Computed values

## restructured C54 TiSi2(001) with 7.7 S nm⁻² adsorbed on the initially bare surface, 1.57 nm² cell
r²SCAN+rVV10 results
remark: a rebuilt layer, which a real surface needn't reach; from a provisional projection
mean ICOHP of the intact back bonds to Si, Ti before the modification (surface Si bonded to 1 S of the added atoms): -2.73 eV
mean ICOHP of the intact back bonds to Si, Ti after the modification (surface Si bonded to 1 S of the added atoms): -2.16 eV